Computed values

[GGA-PBEsol] Y₂Sc₃InN₆ (Pm) (remark: doubtful: it includes the strain energy of another functional's geometry): energy of mixing from YSc2N3 and YIn2N3 in the Cmcm structure = 13.86 meV/atom